First-principles data

r2SCAN+rVV10 run on GeLi₂MgTe₄ [I4̄, no. 82], (211) face finished: surface formation energy = 0.48 J/m2
r2SCAN run on Ga₅Ir₂Sc₅ [Immm, no. 71], (011) face finished: work function φ = 3.27 eV
r2SCAN+U run on Bi₂O₅V [Ama2, no. 40] finished: volume = 14.0 A^3/atom
strained cells' stresses (r2SCAN) run on Ba₂O₆SrU [P2₁/c, no. 14] finished: longitudinal elastic constant cl (input to AMSET) = 152 GPa
G₀W₀@r2SCAN run on zircon-type AsO₄Sc finished: G₀W₀ onset energy for fast impact ionization by hot electrons = 9.87 eV, calculated G0W0 quasiparticle gap used in the ionisation rate calculation = 6.98 eV, G0W0 onset energy for rapid impact ionization by hot holes = 17.8 eV, electron lifetime τ(Ec + 15 eV) from G_0W_0 = 1.07 fs
AMSET without the carriers' screening of phonons (r2SCAN's bands fitted to HSE06's, with spin-orbit coupling) run on SeTe₂Zn₃ [Imm2, no. 44], temperature: 900, bands: hse06, carriers: holes, doping: 19 finished: μp at 900 K from AMSET = 17 cm² V⁻¹ s⁻¹, AMSET-calculated p-type mobility at 900 K along the axis with the second-highest mobility = 15 cm² V⁻¹ s⁻¹, fraction of hole scattering due to polar phonons in the pure crystal at 900 K = 93 %, polar optical phonon scattering rate of holes in the pure crystal at 900 K = 163.2 per ps, AMSET-calculated mobility at 900 K for a hole concentration of 10¹⁹ cm⁻³ = 15 cm² V⁻¹ s⁻¹, p-type conductivity at p = 10¹⁹ cm⁻³ and 900 K (AMSET) = 24 S/cm
PBE0 run on Ba₂O₈Sn₃ [C2/m, no. 12] finished: volume = 16.1 A^3/atom
r2SCAN run on Hf₅N₄ [R3̄m, no. 166] finished: volumetric mass density = 13.64 g cm⁻³, signed distance to the hull of all other phases (positive above) = 64 meV per atom, crystal binding energy relative to isolated atoms = 7.41 eV/atom, Fermi-level density of states = 0.46 per eV per atom
r2SCAN run on rutile-type O₂Zr [P4₂/mnm, no. 136] finished: high-frequency dielectric constant = 4.67, lowest optical phonon frequency at Γ = 119 1/cm, wavenumber of the highest vibrational mode at the Brillouin zone center with TO–LO splitting = 778 1/cm, mean polar phonon frequency = 234 1/cm [lab value: O2Zr (phase not stated): electronic permittivity 4.8 (from refractive index squared)]
r2SCAN run on Ca2LaAgF8 [P4/mmm], (212) surface finished: surface formation energy = 0.60 J/m2
r2SCAN run on Zr3Ga5 [Cmcm], (111) surface finished: work function φ = 4.43 eV
r2SCAN+U run on BeGeN₂ [Pna2₁, no. 33], (120) face finished: surface formation energy = 2.09 J/m2
r2SCAN, harmonic run on GaTi3N2 [P63/mmc] finished: r2SCAN wavenumber of the lowest Γ-point optical phonon (negative when imaginary) = 83 1/cm, r2SCAN wavenumber of the highest optical mode at Γ excluding the non-analytical term = 566 1/cm, min. cell-doubling phonon freq. (r2SCAN, imaginary as negative) = 45 1/cm, r2SCAN imaginary soft-mode frequency (most negative value, 0 if none) = 0 1/cm, highest phonon frequency calculated with r2SCAN = 596 1/cm, ⟨ωph⟩ (r2SCAN) = 339 1/cm
r2SCAN+rVV10 run on GaGe₃Ni₄ [Pmc2₁, no. 26] finished: modulus of rigidity = 72 GPa, elastic modulus (E) = 187 GPa
DD-r2SCANH with spin-orbit coupling run on ordered Hf₀.₇₅Zr₀.₂₅O₂ [I4̄2m, no. 121] finished: lowest direct band-to-band transition energy minus band gap in DD-r2SCANH = 0.03 eV
phonons at Γ and the response to a field (r2SCAN+rVV10) run on clinoenstatite-type GeMgO₃ finished: relative permittivity εr (static, AMSET input) = 8.0, effective phonon energy for polar optical scattering = 71 meV
r2SCAN run on BiO₄Zr [P2/c, no. 13] finished: volume = 13.7 A^3/atom
r2SCAN run on Ba₃Cr₂S₆ [R3̄c, no. 167], (112̄3) face (remark: may be polar) finished: surface formation energy = 0.66 J/m2
r2SCAN+rVV10 run on Au₃Nb [I4/mmm, no. 139] finished: volumetric mass density = 16.54 g cm⁻³, signed distance to the hull of all other phases (positive above) = 89 meV per atom, crystal binding energy relative to isolated atoms = 4.60 eV/atom, Fermi-level density of states = 0.41 per eV per atom
r2SCAN+rVV10 run on Ba4Se3Br [I4/mmm] finished: volumetric mass density = 5.05 g cm⁻³, signed distance to the hull of all other phases (positive above) = 6 meV per atom, crystal binding energy relative to isolated atoms = 4.60 eV/atom, Fermi-level density of states = 0.27 per eV per atom
r2SCAN+U run on Ag₂CdO₄ [I4₁/a, no. 88] finished: volume = 12.4 A^3/atom
r2SCANh run on InGa3O6 [Cm] finished: volume = 11.3 A^3/atom
HSE06 run on Be₂CaTe₃ [Imm2, no. 44] finished: calculated band-gap energy = 2.35 eV
G₀W₀@r2SCAN (with r2SCAN's spin-orbit coupling added) run on Ga₂O₇Si₂ [P2₁/c, no. 14] finished: calculated minimum direct band gap (G0W0+SOC) = 7.17 eV, calculated energy of the minimum direct gap above Eg in G₀W₀ with SO coupling = 0.11 eV
Boltzmann equation in r2SCAN run on ScCrVSe4 [Cm] (remark: without scattering by spins) finished: ratio of maximum to minimum directional lattice thermal conductivity at 300 K from the Boltzmann transport equation with the r2SCAN functional = 1.66, lowest directional κL at 300 K (r2SCAN, phonon BTE) = 4.49 W m⁻¹ K⁻¹, orientationally averaged κ_lat at 300 K from r2SCAN = 5.81 W m⁻¹ K⁻¹
r2SCAN+rVV10 run on Ba₂P₂Se₆ [P2₁/c, no. 14], (100) face finished: surface formation energy = 0.33 J/m2
HSE06+D3 run on As₂STe₂ [R3̄m, no. 166] finished: calculated band-gap energy = 0.84 eV
Boltzmann equation in the hybrid HSE06 run on Cu₂GeHgS₃Se [Cm, no. 8], temperature: 300 finished: direction-averaged lattice thermal conductivity κ_lat at 300 K from the HSE06 phonon BTE = 1.90 W m⁻¹ K⁻¹, lattice thermal conductivity along the least conductive direction at 300 K (BTE, HSE06) = 1.36 W m⁻¹ K⁻¹, κL,max/κL,min at 300 K (HSE06, BTE) = 1.64, mean relative phonon linewidth at 300 K (BTE, HSE06) = 3.66 %, off-diagonal share of the lattice thermal conductivity at 300 K in an HSE06 BTE calculation = 5.50 %
r2SCAN run on C₂FeSc₂ [C2/m, no. 12] finished: B0 = 122 GPa
r2SCAN run on Li₃O₁₂V₄ [P1, no. 1] finished: volume = 10.2 A^3/atom
r2SCAN run on Pt₃S₂ [R32, no. 155] finished: volume = 17.1 A^3/atom
PBEsol run on Ti6SnSb [Pm-3] finished: modulus of rigidity = 35 GPa, elastic modulus (E) = 96 GPa